We ran DFT-HSE06 on calcium fluoride (CaF₂) [Fm-3m] (+3% biaxial strain in the (110) plane, other dimensions held) and found that its theoretical band gap is 8.95 eV. In the lab, unstrained CaF2 (Fm-3m) shows a band gap of 11.6 eV (band edge from absorption shoulder above the 11.2 eV exciton peak, VUV optical spectroscopy).
We ran HISS on TaAs [I41md] (-1% uniaxial strain along [100]) and found that its volume is 16.9 Å³ per atom.
We ran HSE06+D3 on BiSb₅Se₆Te₃ [P3m1] and found that its lattice constant a is 4.111 Å, its lattice constant c is 29.77 Å, its density is 6.383 g/cm³ and its mean distance to the nearest neighbour is 2.866 Å.
We ran DFT (LDA) on Fe2CoPtNi2 [P4mm] and found that its elastic constant C13 is 197.9 GPa, its elastic constant C33 is 318.9 GPa, its elastic constant C44 is 135.0 GPa, its largest spin moment on one atom is 2.577 μB, its magnetocrystalline anisotropy (positive for an easy axis) is 0.342 meV/atom and its magnetocrystalline anisotropy per volume (positive for an easy axis) is 4.883 MJ/m³.
When CaFeBi₂O₆ [R3] is calculated with PET-OMat-S (machine-learned potential) (remark: without LO-TO splitting), the top optical phonon is 518 cm⁻¹.
When C2H2N6O4 [P21/c] (at 6 GPa) is calculated with rVV10, the lowest optical phonon at the zone centre (negative if imaginary) is 45.25 cm⁻¹.
We ran r2SCAN+rVV10 on LiLa2RuO6 [P21/c] and found that its onset of strong absorption (10 per μm) is 2.335 eV, its reflectance at 589 nm is 24.79 %, its refractive index at 589 nm is 2.979, its extinction coefficient at 589 nm is 0.100, its refractive index at 193 nm is 2.304 and its extinction coefficient at 193 nm is 1.237.
When In₃B₂SbAs₄ [Imm2] is calculated with DFT (LDA) (remark: doubtful: it includes the strain energy of another functional's geometry), the energy of formation is 0.18 eV per atom.
We ran r2SCAN+rVV10 on Nb₂CoCu [I4/mmm] (+3% uniaxial strain along [110], other dimensions held) and found that its density of states within about 0.2 eV of the Fermi level is 0.900 states/eV per atom, its energy relative to the unstrained cell is 12.91 meV/atom and its uniaxial stress, positive in tension is 9.218 GPa.
When Ge4SSe3 [Pm] (-2% uniaxial strain along [010]) is calculated with r2SCAN+rVV10, the lattice constant a is 4.604 Å, the lattice constant b is 3.680 Å, the lattice constant c is 10.89 Å, the density is 5.035 g/cm³, the mean distance to the nearest neighbour is 2.494 Å and the shortest distance from Se to its first shell of neighbours is 2.532 Å.
When ScTiSnN [P-6m2] is calculated with MACE-MPA-0 (machine-learned potential), the energy of formation is -1.22 eV per atom.
When GdScCu₄ [Pmma] is calculated with SevenNet-l3i5 (machine-learned potential), the volume is 17.0 Å³ per atom.